Simulation summary

[PBEsol] MoSi2 (Pnma), (001) surface, 8.4 Å film: surface energy = 2.88 J/m2
[PET-OMat-S (machine-learned potential)] Rb5ClI4 (Immm) (remark: without LO-TO splitting): top zone-centre optical mode = 106 cm^-1
[BEEF-vdW] Ir₃B₂ (Fdd2, no. 43), (010) slab, film thickness 6.0 Å: E_vac − EF = 5.40 eV
[r2SCAN] Pb₄S₃Se (Pmmn, no. 59), (100) slab, film thickness 8.4 Å: surface energy = 0.29 J/m2